DFT results

Compound & Symmetry & System & Functional & Remark & Distance between the Si-O neighbours that the load stretches most (at 17.5% shear strain) [Å] & Distance between the Si-O neighbours that the load stretches most (at 21% shear strain) [Å] & Distance between the Si-O neighbours that the load stretches most (at 24.5% shear strain) [Å] & Distance between the Si-O neighbours that the load stretches most (at 28% shear strain) [Å] & Distance between the Si-O neighbours that the load stretches most (at 31.5% shear strain) [Å] & Distance between the Si-O neighbours that the load stretches most (at 33.2% shear strain) [Å] \\
\hline
trigonal silicon dioxide & P3$_1$21 & α-quartz phase, sheared on the (10$\bar{1}$1) plane in the [$\bar{1}$2$\bar{1}$0] direction, remaining stresses relaxed to zero & r²SCAN & the indices depend on the axes' setting, which may be turned 180° about c from the usual one & 1.642 & 1.650 & 1.659 & 1.668 & 1.675 & 1.678 \\